Simulation summary

At the r2SCAN level, an N dangling bond (backed by two Si) with added H near the interface of SiO2 on Si3N4 (3.7 Å deep in a-Si3N4, measured from interface 2) (remark: one site in one model; this method missed its lab check) shows a N–H interatomic distance, q = 0 of 1.008 Å, a harmonic N–H stretching wavenumber in charge state 0 of 3571 cm⁻¹, a N-H stretch wavenumber with anharmonic correction, charge 0 of 3414 cm⁻¹, a harmonic N–deuterium stretch wavenumber, q = 0 of 2609 cm⁻¹ and an anharmonic stretch wavenumber of the N-D bond, charge 0 of 2525 cm⁻¹.